First-principles data

formula	symmetry	theory	reflectance at 450 nm [%]	reflectance at 550 nm [%]	reflectance at 633 nm [%]	reflectance at 650 nm [%]
intermetallic NbNiRuRh	Pmmm	r2SCAN	64	66	67	66
Sr2Pt4Sn3Si	P-4m2	r2SCAN	47	63	66	66